Formula, Symmetry, Case, Theory, Result
orthorhombic NbV2WSi8, Pmmm, -, DFT (PBE), d_max from Si to its first coordination shell 2.761 Å
monoclinic ordered Si0.5Ge2.5N4, Pm, under biaxial strain of -1.2% in the (001) plane, DFT (PBEsol), d_max from Si to its first coordination shell 1.773 Å; strain perpendicular to the (001) plane 1.024 %
monoclinic SnGe3Si2N8, Pm, uniaxially strained by -1.5% along [100], DFT (PBEsol), d_max from Si to its first coordination shell 1.806 Å; average strain perpendicular to the loading direction 0.356 %
monoclinic ordered Ge0.5Si2.5N4, Pm, uniaxially strained by +3% along [010], DFT (PBE), d_max from Si to its first coordination shell 1.792 Å; average strain perpendicular to the loading direction -0.554 %